Simulation summary

1. Zr2ZnSi (Amm2), (010) surface, 7.6 Å film: r2SCAN meta-GGA mean NN distance 2.593 Å, film thickness measured between the outermost atomic centers 5.953 Å, minimum interatomic distance 2.436 Å
2. AgZnHgGaS2Se2 (Cm): HSE06 hybrid DFT mixing energy relative to AgHg2GaS2Se2 and AgZn2GaS2Se2 in the Cm structure 4.689 meV/atom
3. Nb3SiC (Cmcm, #63), substitutional B impurity at the C site (B(C)), 1/6 substitution: DFT (PBEsol) density of electronic states g(E) within roughly 0.4 eV on either side of the Fermi level 0.422 states/eV per atom
4. YZrHCl (R3m, #160): PET-MAD-S 1.6 (machine-learned potential) ΔEf -0.92 eV/atom
5. ScIn3Ga2N6 (P3m1), neutral N vacancy (site 3 of 6), 36-atom cell: DFT-LDA (remark: doubtful: the moment doesn't fit the electron count, so bands are partly filled on this k-mesh) total spin moment ms of the cell 0.850 μ_B, maximum site-projected spin moment 0.071 μ_B
6. CrGaB2O6 (R-3): LAK maximum site-projected spin moment 2.876 μ_B
7. BaTi4O6 (P4/mmm), Mn substituting for Ti (4-fold site), 1 in 12: N12 density of electronic states g(E) within roughly 0.4 eV on either side of the Fermi level 0.427 states/eV per atom, spin polarization near the Fermi level -4.52 %, total spin moment ms of the cell 1.32 μ_B, maximum site-projected spin moment 1.622 μ_B
8. Zr4Ni3PdBi4 (Fmm2, #42): vdW-DF2 (remark: doubtful: it includes the strain energy of another functional's geometry) mixing energy relative to ZrNiBi and ZrPdBi in the Pmma structure 12.95 meV/atom
9. Ta3W3Mo (R3m, #160): MACE-MPA-0 (machine-learned potential) (remark: without LO-TO splitting) top zone-centre optical mode 209 cm^-1
10. Y2ScIn2(101) surface (P4/mbm, #127), 7.6-Å-thick slab: r2SCAN meta-GGA density of electronic states g(E) within roughly 0.2 eV on either side of the Fermi level 1.062 states/eV per atom
11. TaW6 (R-3): OFR2 density of electronic states g(E) within roughly 0.2 eV on either side of the Fermi level 0.373 states/eV per atom
12. orthorhombic CaSnO3, substitutional Fe impurity at the Sn site (Fe(Sn)), 1/8 substitution: HSE06 hybrid DFT (remark: doubtful: it includes the strain energy of another functional's geometry) substitutional energy 1.89 eV
13. Rh3Cu7 (C2/m), (100) surface, 12.9 Å film: HSE06 hybrid DFT (remark: doubtful: it includes the strain energy of another functional's geometry) surface energy 2.04 J/m²
14. HfWTi2O8 (P-4m2), N substituting for O (next to 1 Ti and 2 W), 12.5% N: HISS density of electronic states g(E) within roughly 0.4 eV on either side of the Fermi level 0.140 states/eV per atom
15. rhombohedral BiAlO3 (R3c), Te substituting for Al, 1 in 8: DFT (PBEsol) substitutional energy 8.81 eV
16. Li12BiSb3 (Imm2): SevenNet-l3i5 (machine-learned potential) ΔEf -0.60 eV/atom
17. LaBiAl2O6 (R3, #146): PBE0-1/3 theoretical widest DOS gap near the Fermi level EF 6.058 eV, theoretical gap between the highest occupied and lowest unoccupied levels 6.058 eV
18. hexagonal LaH3O3 (P63/m), neutral La vacancy, 28-atom cell: r2SCAN meta-GGA mean outward displacement of first-shell atoms from the defect site -0.234 Å, maximum host-atom displacement Δr_max 0.862 Å
19. VTe2H (R3m, #160), substitutional Nb impurity at the vanadium site (Nb(V)), 1/13 substitution: PET-OMAD-S+D3(BJ) (machine-learned potential) substitutional energy -0.67 eV
20. FrZnI3(010) surface (Cmc21, #36), 7.4-Å-thick slab: mBEEF (remark: doubtful: it includes the strain energy of another functional's geometry) surface energy 0.07 J/m²
21. TlHgCl3 (Pnma, #62): DFT (PBEsol) average volume per atom 27.2 Å³/atom
22. Rh3CuGa4 (C2/m, #12): r2SCAN meta-GGA length of lattice vector a 5.712 Å, unit-cell edge length b 5.709 Å, lattice parameter c 7.259 Å
23. Ag4Cu(100) surface (Cmcm, #63), 4.0-Å-thick slab: MACE-MPA-0 (machine-learned potential) surface energy 0.84 J/m²
24. CaPt3B (Pm, #6): DFT-LDA density of electronic states g(E) within roughly 0.4 eV on either side of the Fermi level 0.344 states/eV per atom
25. 2H-MoSSe (P63mc, #186), 2D form, 3-layer-thick film: PET-OMat-S+D3(BJ) (machine-learned potential) cleavage energy 0.57 J/m²
26. Cs2HgClBr3 (Immm, #71): PET-OMAD-S+D3(BJ) (machine-learned potential) (remark: without LO-TO splitting) top zone-centre optical mode 216 cm^-1
27. Hf6PtSe2(10-10) surface (P-62m, #189), 6.4-Å-thick slab: PET-MAD-S 1.6 (machine-learned potential) surface energy 1.25 J/m²
28. Mg14YSn (Amm2, #38), substitutional Cd impurity at the Mg site (Cd(Mg)) (site 4 of 7), 1/42 substitution: r2SCAN+D3(BJ)-ATM density of electronic states g(E) within roughly 0.4 eV on either side of the Fermi level 0.431 states/eV per atom
29. Hf2Ni3CuAl2(11-20) surface (P3m1, #156), 4.1-Å-thick slab: HSE06 hybrid DFT vacuum work function 4.32 eV
30. Rh2NiAl (Fm-3m), (110) surface, 4.2 Å film: r2SCAN+SOC density of electronic states g(E) within roughly 0.2 eV on either side of the Fermi level 0.672 states/eV per atom, maximum site-projected spin moment 1.094 μ_B, largest orbital moment magnitude on any atom 0.072 μ_B
31. Rb2K2Ag2AsP (Pm): HSE06 hybrid DFT density 3.797 g/cc, mean NN distance 2.961 Å, mean P–neighbor distance (2 nearest neighbors) 2.449 Å, mean As–neighbor distance (2 nearest neighbors) 2.548 Å
32. Mg2HfGa5(100) surface (I4/mmm, #139), 10.0-Å-thick slab: r2SCAN+SOC theoretical energy band gap 0.00 eV